First-principles data

(110) rs-SrO/rs-BaO SL, alternating layers 2 and 1 cation planes thick, mechanically free | HSE06 on r²SCAN+rVV10 geometries (remark: not checked against measurements) | energy relative to 0.667 rock-salt SrO + 0.333 rock-salt BaO 47.6 meV per formula unit